Computed values

- hexagonal Ba5In6 in P-6m2, hexagonal: r²SCAN formation energy per atom -0.56 eV/atom
- orthorhombic La2CoO4: r²SCAN+U electron effective mass along the c axis 0.78 m₀, electron m* (∥ a) 1.2 m₀, conduction-band effective mass along b 3.1 m₀
- tetragonal CaRu2B2 in I4/mmm, tetragonal: r²SCAN formation energy per atom -0.42 eV/atom
- CaCo2F6 in P-31m: r²SCAN+U K0 83 GPa
- tetragonal La2PdAu3Ga4 in P-4m2, tetragonal: r²SCAN gold 5d occupation number per atom 9.5, gold 5d band centre (filled states only, Fermi level at zero) -5.29 eV, gallium 4s occupation number per atom 1.2, gallium 4s band centre (filled states only, Fermi level at zero) -6.58 eV, gallium 4p occupation number per atom 2.3, gallium 4p band centre (filled states only, Fermi level at zero) -2.99 eV
- rhombohedral Rb2ScIO6 in R-3m, rhombohedral: r²SCAN+SOC r2SCAN gap with SOC 2.52 eV
- hexagonal Zr6CrAl2 in P-62m, hexagonal: r²SCAN magnitude of e²qQ/h at the Al site 11.3 MHz, maximum aluminum nuclear quadrupole resonance (NQR) frequency 3.40 MHz
- trigonal MoAlGe in P3_212, trigonal: r²SCAN real part of the relative permittivity at 633 nm 14, optical dielectric constant (imaginary part, 633 nm) 16
- L12 ScRh3: r²SCAN scandium 3d occupation number per atom 1.8, scandium 3d band centre (filled states only, Fermi level at zero) -2.58 eV, rhodium 4d occupation number per atom 8.3, rhodium 4d band centre (filled states only, Fermi level at zero) -2.54 eV
- orthorhombic Ti8MnAl2 in Immm, orthorhombic: r²SCAN maximum sphere-projected spin moment 0.97 Bohr magnetons
- Zr8C3O2 in C2/m: r²SCAN DOS at EF 0.50 per eV per atom
- rhombohedral Y3Sc5S8 in R-3m, rhombohedral: r²SCAN ρλ product along the least favorable axis 10.5 ×10⁻¹⁶ Ω m²